DFT results

Crystal	Case	Method	Remark	Re 4f XPS chemical shift vs. Re on the Mo site (q = +1) [eV]	Re 4f BE shift due to initial-state effects, relative to the Re-on-Mo defect at q = +1 [eV]	Final-state screening term in ΔE$_B$(Re 4f) relative to Re_Mo(q = +1) [eV]
2H-MoS$_2$	Re$_\text{Mo}$-Se$_\text{S}$ associate, 2H polytype, at the measured lattice, charge -1, atom: Re with 5 S at 2.34 to 2.42 Å, 1 Se at 2.54 Å and 2 Mo at 2.95 to 2.99 Å, part of the defect	r2SCAN ΔSCF	such values missed their lab check, which had only other elements; the frozen core may make Re's shifts too large	-1.74	-1.66	-0.08